First-principles data

With HSE06-D3(BJ) on r²SCAN+rVV10 geometries, we obtain for AbC CaB-stacked ZrSSe on SnSe2, with ZrSSe ordered S-Zr-Se from the bottom (sites lettered from the bottom, anions in capitals, strained to a common lattice) (remark: not checked against measurements; sensitive to the layer spacing, which this method didn't relax) an E − E(AbC AbC) of 119.57 meV per unit cell.